First-principles data

When SrAl2TiO6 (R32) is calculated with PBEsol, the hole mass (harmonic mean over directions) is 1.361 m_e. When TiSnS2Se2 (#156) is calculated with LDA, the volume is 21.7 Å³ per atom.